| Formula | Case | Functional | Remark | Initial-state average ICOHP of the back bonds to C left unbroken, for surface C that gains 1 added F neighbors [eV] | Final-state average ICOHP of the unbroken back bonds to C of surface C atoms having 1 added F neighbours [eV] |
|---|---|---|---|---|---|
| diamond(100)-2×1 with two H per dimer (one per atom) and an adsorbed HF coverage of 3.0 nm⁻² | 1.01 nm² cell | r²SCAN+rVV10 | a rebuilt layer, which a real surface needn't reach; from a provisional projection | -10.08 | -10.45 |